Simulation summary

LAK run on Ba₂H₃I (P3̄m1) finished: formation energy = -1.10 eV per atom